Computed values

Al2Te2Se (Cmc21), Zn on Al's site | a hydrogen-like model (on r²SCAN+rVV10's band mass) (remark: a hydrogen-like estimate) | Zn's acceptor level above the valence-band top: 0.11 eV | defect's deepest level, from the nearer band edge: 0.11 eV
Al2Te2S (C222_1, No. 20), zinc incorporated on the aluminum sublattice | r²SCAN+rVV10, against HSE06's band edges | Zn's acceptor level above the valence-band top: 0.51 eV | defect's deepest level, from the nearer band edge: 0.51 eV